PdRuGe (P4/nmm, tetragonal) / r2SCAN (remark: doubtful) / net magnetic moment: 0.44 μB/atom
Heusler MnRu2Si (Fm-3m), -1.5% biaxial strain in the (001) plane / PBE / net magnetic moment: 0.75 μB/atom
NiMn (Amm2, orthorhombic) / LDA / net magnetic moment: 0.00 μB/atom
InNiPtMn (F-43m, cubic) / revPBE / net magnetic moment: 1.06 μB/atom
LuFe4B3O10 (Cm) / PBE+U / net magnetic moment: 0.00 μB/atom
Mn3Ge (Pm-3m, cubic) / revTPSS / net magnetic moment: 1.45 μB/atom; vs lab value: Mn3Ge (D0_22, I4/mmm): saturation moment per atom = 0.23 μB (298 K, composition Mn3.4Ge)
VTi2HfSe8 (Pmmm, orthorhombic) / r2SCAN / net magnetic moment: 0.10 μB/atom
Ni2PdCo (Pmm2, orthorhombic) / TPSS / net magnetic moment: 0.87 μB/atom